| Formula | Symmetry | System | Functional | net spin moment [μB/atom] |
|---|---|---|---|---|
| Hf4Cr2CN | P-3m1, trigonal | - | optB88-vdW | 0.6 |
| CrPCl | P-6m2, hexagonal | under 2 GPa pressure | rev-vdW-DF2 | 0.8 |
| NaCrO2 | C2/m, monoclinic | -3% (001) biaxial strain | PBE+U | 0.0 |
| Li2Mn3GaO8 | P2/c, monoclinic | - | PBE+U | 0.7 |
| B2 CoSi | - | - | r2SCAN meta-GGA | 0.5 |
| Fe2CoNi3B6 | Amm2, orthorhombic | -0.75% (010) biaxial strain | revTPSS | 0.2 |
| Gd3AlC | Pm-3m | - | GGA-PBE | 4.2 |
| BaSrCoNiO5 | Pmmm, orthorhombic | -3% (100) biaxial strain | GGA-PBE | 0.4 |